First-principles data

compound & symmetry & system & theory & remark & result \\
\hline
Ca$_2$Mg$_2$Fe$_9$O$_{17}$ (calcium magnesium iron oxide) & P1, #1 & - & PBE+U & - & lattice constant a 5.962 Å; lattice constant b 5.986 Å; unit-cell parameter c 11.36 Å \\
Ba3MgV2O9 & P-3m1 & - & r2SCAN & - & net magnetization 0.0 μB/atom \\
B20 CoSi & P213 & +1.5% biaxial strain in the (001) plane & PBE & - & strain energy E$_s$ 5.671 meV per atom; half-trace of the in-plane stress tensor (compression negative) 5.563 GPa \\
ScInAl2O6 & R3 & - & PBEsol & doubtful & hole eff. mass (directional harmonic avg.) 4.849 m_0 \\